compound	space group	case	functional	remark	result
YGaAl	P63/mmc	(0001) surface	GGA-PBEsol	-	specific surface energy 1.4 J/m²
Mg2GaSbN4	I-4	(102) surface	r²SCAN	may be polar	specific surface energy 2.0 J/m²
ScTi2N3	Immm	-	phonons alone in r2SCAN, at 300 K	-	r2SCAN electron mean free path at 300 K 5.0 nm
LuZrHgIn5	P4/mmm, tetragonal	-	r²SCAN	-	net magnetization 0.0 Bohr magnetons per atom